At the LAK on r²SCAN geometries level, an O atom (bonded to 1 Ga and 3 Zn; 3.05 Å from the defect) at an O vacancy holding one H (charge +1; as H on metal; the missing O was bonded to 2 In and 1 Zn; nearest metals Zn at 1.8 Å, In at 2.1 Å, In at 2.1 Å, Ga at 3.3 Å and Zn at 3.5 Å) in amorphous InGaZnO4 quenched at 3 K/ps (remark: such values missed their lab check; a learned potential made the glass) shows a quadrupole coupling C_Q of ¹⁷O of -2.23 MHz.